MACE-MPA-0 (machine-learned potential) gives Zr5Fe4Rh (space group P4/mmm, no. 123) a C44 of 36.53 GPa, a Hill-averaged Poisson ratio of 0.339, an isotropic aggregate V_P of 4.978 km s⁻¹, a polycrystalline shear wave velocity of 2.456 km s⁻¹ and a Debye temperature Θ_D from the average sound velocity of 323.4 K.

SevenNet-l3i5 (machine-learned potential) gives a neutral V_{W} center (8-fold site) in W6PCl17 (space group Imm2, no. 44) (24-site supercell, all Δμ = 0 relative to the elemental phases) (remark: doubtful: it includes the strain energy of another functional's geometry) a formation energy E_f of 1.8 eV.

HISS predicts that a N_{O} center (site 2 of 4) in Na2BSO4F3 (space group P-1, no. 2) (N doping level: 6.25%) (remark: doubtful) has a calculated largest energy gap near the Fermi level of 4.341 eV.

HSE06 predicts that a neutral V_{In} center in ordered InAs0.25Sb0.75 (space group I-42m, no. 121) (32-site supercell) has a calculated HOMO-LUMO energy gap ΔE_HL of 0.000 eV.